DFT results

Within hybrid DFT (HSE06), the orthorhombic CoNi₂B (1 1 0) surface (Cmcm) (5.2 Å thick) (remark: doubtful: the cells may be in different spin or electronic states, so their differences needn't come from the stated change) is found to have an electron work function of 4.55 eV. the hexagonal Sc₃Pd₂Al₃Si (101̄0) surface (P6̄2m) (6.1 Å thick) was studied in hybrid DFT (HSE06) (remark: doubtful), where its DOS within ~0.2 eV of E_F equals 0.621 states/eV per atom. Within DFT (r2SCAN), the (110) surface of Ti2TaFe (P4/mmm) (6.3 Å film) is found to have a DOS within ~0.2 eV of E_F of 0.798 states/eV per atom. The point defect Se_O (next to 2 Ca and 3 Ti) in orthorhombic CaTi₂O₄ (Cmcm) (on 1 of 24 sublattice sites) was studied in SOGGA, where its DOS within ~0.4 eV of E_F equals 0.438 states/eV per atom. rhombohedral Co₃Cu₄ (R3m) was studied in MACE-MPA-0 (machine-learned potential), where its frequency of the lowest Γ-point optical mode (negative values denote imaginary frequencies) equals 51.72 cm-1. Within hybrid DFT (HSE06), the tetragonal Pt₅Zn₄Ga (1 0 1) surface (P4/mmm) (8.4 Å thick) is found to have a theoretical band gap E_g of 0.00 eV. The point defect Li_Cu in L12 PdCu₃ (Pm3̄m) (doped with 8.33% lithium) was studied in DFT (r2SCAN), where its DOS within ~0.4 eV of E_F equals 0.302 states/eV per atom. the tetragonal ScMnGe (0 0 1) surface (P4/nmm) (6.7 Å thick) was studied in DFT-PBEsol, where its magnetization M equals 0.67 Bohr magnetons per atom. Within DFT (LDA), the point defect Sn_Ge in tetragonal Ta₂Ge (I4/mcm) (doped with 25% tin) is found to have a DOS within ~0.4 eV of E_F of 0.636 states/eV per atom. trigonal WAlN₂ (P3m1) was studied in optB86b-vdW, where its DOS within ~0.4 eV of E_F equals 0.257 states/eV per atom. Within DFT (r2SCAN), orthorhombic Hf₂TiCu₃Ga₃ (Amm2) is found to have a formation energy from the elements of -0.39 eV/atom. the tetragonal Y₂Pt₂In (1 0 0) surface (P4/mbm) (7.7 Å thick) was studied in SCAN+rVV10, where its theoretical band gap E_g equals 0.00 eV. orthorhombic ZnCPN (Fdd2) was studied in DFT-PBEsol, where its average volume per atom equals 17.9 A^3/atom. cubic ScIrBi (F4̄3m) was studied in DFT (r2SCAN), where its formation energy from the elements equals -0.71 eV/atom. the monoclinic In₃Ga₂P₃Sb₂ (0 1 0) surface (Cm) (6.3 Å thick) was studied in hybrid DFT (HSE06), where its theoretical band gap E_g equals 0.91 eV. The neutral point defect V_Zr in trigonal Zr₆NO (P3̄1c) (32-atom supercell, elemental reference states) was studied in DFT-PBEsol, where its defect formation enthalpy ΔH_f equals 3.42 eV. the trigonal CoAg₂Cu₃ (112̄0) surface (P3̄m1) (8.0 Å thick) was studied in HSE12s (remark: doubtful: the cells may be in different spin or electronic states, so their differences needn't come from the stated change), where its electron work function equals 4.13 eV. La2Sc2HfZrPt4 (C222) was studied in hybrid DFT (HSE06), where its K_0 equals 112 GPa. The point defect Cu_Si in 1T-SiTe₂ (on 1 of 9 sublattice sites) was studied in r2SCAN+rVV10, where its DOS within ~0.4 eV of E_F equals 0.387 states/eV per atom. the rhombohedral AlB₃As₄ (112̄0) surface (R3m) (7.0 Å thick) was studied in hybrid DFT (HSE06), where its theoretical minimum direct band gap equals 1.661 eV. Within PET-MAD-S 1.6 (machine-learned potential), the point defect Sb_Se (site 2 of 2) in hexagonal NbSe₂ (P6₃/mmc) (on 1 of 32 sublattice sites) (remark: doubtful: it includes the strain energy of another functional's geometry) is found to have a substitutional energy of 1.89 eV. the monoclinic Ti₂IrGe₂ (1 0 0) surface (C2/m) (8.7 Å thick) was studied in DFT (r2SCAN), where its DOS within ~0.2 eV of E_F equals 0.661 states/eV per atom. Within SevenNet-l3i5 (machine-learned potential), rhombohedral RuCo₂Cu (R3m) is found to have an isotropic shear modulus μ (Hill approximation) of 57.78 GPa, a Young's modulus (Voigt–Reuss–Hill average) of 157.7 GPa, a C11 of 313.9 GPa, a C12 of 171.9 GPa, a C13 of 116.7 GPa and a C33 of 315.7 GPa. Within DFT (r2SCAN), orthorhombic CaPdAl₂Ge (Fmm2) is found to have a theoretical band gap E_g of 0.00 eV. Within BEEF-vdW, As substituting for Se in a sheet of TiSe2 (1 in 24) is found to have an electron work function of 5.82 eV. The neutral point defect Cr_Nb in monoclinic NbWCrN₃ (Cm) (24 atoms/cell) was studied in hybrid DFT (HSE06), where its DOS within ~0.4 eV of E_F equals 0.060 states/eV per atom, its spin polarization around the Fermi energy equals 24.91 %, its net magnetic moment of the simulation cell (spin only) equals 1.192 Bohr magnetons and its largest on-site spin moment equals 3.011 Bohr magnetons. Within DFT (LDA), the L12 AuCu₃ (3 1 1) surface (Pm3̄m) (4.5 Å thick) is found to have an electron work function of 4.92 eV. Within vdW-DF-cx, the neutral point defect V_O (site 2 of 8) in monoclinic ZrTiGe₂O₈ (Cm) (36-atom supercell, elemental reference states) (remark: doubtful: it includes the strain energy of another functional's geometry) is found to have a defect formation enthalpy ΔH_f of 3.52 eV. Within r2SCAN+SOC, the point defect Ta_Sc in hexagonal ScAgGa (P6₃/mmc) (on 1 of 12 sublattice sites) is found to have a DOS within ~0.4 eV of E_F of 0.501 states/eV per atom. The point defect Bi_Se (next to 3 As) in trigonal Sn₂As₂Se₅ (P3̄m1) (on 1 of 20 sublattice sites) was studied in hybrid DFT (HSE06) (remark: doubtful: it includes the strain energy of another functional's geometry), where its substitutional energy equals -0.31 eV. Within hybrid DFT (HSE06), Sr substituting for La (site 1 of 2) in La6PtSe5 (C2/m) (1 in 18) is found to have a substitutional energy of 0.45 eV. the orthorhombic ZnTiO₃ (0 1 0) surface (Cmc2₁) (13.7 Å thick) was studied in HISS, where its valence band maximum below the vacuum level equals 7.73 eV.